Simulation summary

PBEsol gives Ba3SrSi8 [R32, No. 155] a ΔHf of -0.43 eV per atom.
LDA predicts that MoN2 [P-6m2] (+2.25% biaxial strain in the (0001) plane) has an atomic volume of 9.5 Å^3/atom.
HSE06 gives KNa2P [Pmmn, No. 59] (under biaxial strain of +1.5% in the (001) plane, other dimensions fixed) a mean NN distance of 3.070 Å, a distance from phosphorus to the closest atom in its first coordination shell of 2.928 Å and a largest P–ligand distance in the first coordination shell of 2.983 Å.
PBEsol gives Ru2PtNi [Cmmm, No. 65] a frequency of the lowest Γ-point optical mode (negative values denote imaginary frequencies) of 89.00 cm-1, a dimensionless electron–phonon coupling λel-ph of 0.624 and a conduction-electron mean free path at 300 K of 3.469 nm.